B₄NP₃ [Imm2], +3% biaxial strain in the (010) plane, other dimensions held / rVV10 / lowest optical phonon at the zone centre (negative if imaginary) 96.05 cm⁻¹
Pd₇V [I4/mmm] / r2SCAN meta-GGA / lowest optical phonon at the zone centre (negative if imaginary) 102.4 cm⁻¹
RuV₅ [Cmmm], +0.75% biaxial strain in the (100) plane / DFT (PBEsol) / lowest optical phonon at the zone centre (negative if imaginary) 211.9 cm⁻¹
CuLa₂Sr [P4mm] / PET-OMat-S (machine-learned potential) / lowest optical phonon at the zone centre (negative if imaginary) 53.69 cm⁻¹
Hf2GaBi3 [P-4m2], -4.5% biaxial strain in the (001) plane / r2SCAN meta-GGA / lowest optical phonon at the zone centre (negative if imaginary) 65.39 cm⁻¹
CGe₃ [R3̄m], +1.6% biaxial strain in the (0001) plane / DFT (PBEsol) / lowest optical phonon at the zone centre (negative if imaginary) 50.99 cm⁻¹
CaLaNbO₆Zn [P1] / HSE06 hybrid DFT / lowest optical phonon at the zone centre (negative if imaginary) 54.53 cm⁻¹
Au2Se [P-3m1] / DFT (PBEsol) / lowest optical phonon at the zone centre (negative if imaginary) 99.10 cm⁻¹